| Crystal | Space group | System | Functional | Remark | Result | experiment |
|---|---|---|---|---|---|---|
| galena (PbS) | #225 | - | hybrid DFT (HSE06) | - | calculated widest gap near the Fermi level 0.874 eV; calculated gap between filled and empty levels 0.874 eV | band gap 0.4 eV (bulk) |
| nickel silver selenide NiAgSe3 | #12 | (010)-oriented surface, 5.8 Å slab | DFT (LDA) | doubtful | work function 5.34 eV | - |
| Ti2WCu | P4/mmm | (110) surface, 8.9 Å film | WC | doubtful: it includes the strain energy of another functional's geometry | surface energy 2.34 J/m² | - |
| CsLa2CuSe4 | Cmcm | - | DFT-PBEsol | - | calculated widest gap near the Fermi level 0.944 eV; calculated gap between filled and empty levels 0.944 eV | - |